Simulation summary

Calculations on a neutral Pd vacancy (site 2 of 5) in VCrPd14 [P4/mmm] (32-atom cell) with HSE06 (remark: doubtful) yield a net spin moment of the cell of 5.355 μB. With PBEsol, we obtain for N<sub>O</sub> (next to 2 Mg) in tetragonal MgAc<sub>2</sub>O<sub>4</sub> [I4/mmm] (1 out of 20) a net spin moment of the cell of 1 μB and a largest spin moment on one atom of 0.572 μB. With r2SCAN, we obtain for a neutral Cd vacancy (next to 1 S and 3 Se) in Cd2Zn3S3Se2 [Cm] (30-atom cell) (remark: doubtful: the moment doesn't fit the electron count, so bands are partly filled on this k-mesh) a net spin moment of the cell of 0.901 μB and a largest spin moment on one atom of 0.116 μB. With PBEsol, we obtain for As<sub>Se</sub> (site 2 of 2) in trigonal Cd<sub>3</sub>SSe<sub>2</sub> [P31m] (1 out of 12) (remark: doubtful) a net spin moment of the cell of 0.215 μB and a largest spin moment on one atom of 0.036 μB. With r²SCAN+D4, we obtain for a neutral H vacancy (3-fold site) in CsPH [P1] (36-atom cell) a net spin moment of the cell of 1 μB and a largest spin moment on one atom of 0.233 μB. Calculations on Co substituting for Cu in CuInTe2 [I-42d] (1 in 8) with DD-RSH-CAM (remark: doubtful) yield a net spin moment of the cell of 4 μB. With r²SCAN+rVV10, we obtain for Cu<sub>Pb</sub> in trigonal Pb<sub>3</sub>Ga<sub>3</sub>Ge<sub>2</sub>SbO<sub>14</sub> [P321] (1 out of 6) a net spin moment of the cell of 1 μB and a largest spin moment on one atom of 0.675 μB. Calculations on neutral Cl<sub>Te</sub> in a sheet of RhTeCl (supercell of 36 atoms) with PBEsol (remark: doubtful) yield a net spin moment of the cell of 0.432 μB and a largest spin moment on one atom of 0.062 μB. With r²SCAN+D4, we obtain for Bi<sub>Cd</sub> (site 5 of 6) in rhombohedral MgCd<sub>6</sub>Se<sub>3</sub>Te<sub>4</sub> [R3m] (1 out of 18) a net spin moment of the cell of 0.999 μB and a largest spin moment on one atom of 0.384 μB. Calculations on neutral H<sub>i</sub> in trigonal Ba<sub>3</sub>Hf<sub>2</sub>MnO<sub>9</sub> [P-3m1] (supercell of 30 atoms) with r²SCAN+rVV10 yield a net spin moment of the cell of 7 μB and a largest spin moment on one atom of 3.377 μB. With r2SCAN, we obtain for Pd<sub>Sb</sub> (site 2 of 2) in hexagonal GeSb<sub>4</sub>Te<sub>7</sub> [P-3m1] (1 out of 16) (remark: doubtful: the moment doesn't fit the electron count, so bands are partly filled on this k-mesh) a net spin moment of the cell of 1.213 μB and a largest spin moment on one atom of 0.434 μB. With r2SCAN, we obtain for Ti<sub>Sc</sub> (site 1 of 2) in orthorhombic Sc<sub>2</sub>S<sub>3</sub> [Fddd] (1 out of 16) a net spin moment of the cell of 1 μB and a largest spin moment on one atom of 0.713 μB. With r2SCAN, we obtain for Sb<sub>Se</sub> (next to 1 Si and 1 Sn) in monoclinic ordered Sn<sub>0.25</sub>Ge<sub>0.5</sub>Si<sub>0.25</sub>Se<sub>2</sub> [P2] (1 out of 16) a net spin moment of the cell of 1 μB and a largest spin moment on one atom of 0.342 μB. With r²SCAN+D3(BJ)-ATM, we obtain for N substituting for S (site 6 of 8) in TiSn3S8 [P3m1] (1 in 24) a net spin moment of the cell of 1 μB and a largest spin moment on one atom of 0.745 μB. Calculations on neutral V<sub>P</sub> (site 1 of 3) in rhombohedral Al<sub>7</sub>P<sub>3</sub>As<sub>4</sub> [R3m] (supercell of 56 atoms) with PBEsol (remark: doubtful: the moment doesn't fit the electron count, so bands are partly filled on this k-mesh) yield a net spin moment of the cell of 0.778 μB and a largest spin moment on one atom of 0.064 μB. Calculations on Si substituting for B (5-fold site) in CsB3H8 [Cmcm] (1 in 18) with LDA yield a net spin moment of the cell of 1 μB and a largest spin moment on one atom of 0.154 μB.